{"compound": "TaN", "space_group": "P-6m2", "system": "(10-10) cleavage through a layer of substitutional Cr on Ta sites, WC-type, 1/4 Cr per primitive surface cell (2.95 per nm²), neutral, cleavage plane between layers spaced 1.70 Å, one side N-terminated, the other Ta-terminated", "method": "r2SCAN+rVV10 on r2SCAN geometries", "remark": "not checked against measurements; r2SCAN probably overstates the clean faces' magnetism; the clean faces are a reconstruction, which may need heat to form", "change in the relaxed work of separation per Cr atom (its segregation energy from the crystal to the new surface, negative if it embrittles) [eV]": -0.47, "relative change in the relaxed work of separation (from the pure crystal's) [%]": -4.5, "relaxed work of separation (both faces together) [J/m²]": 4.71}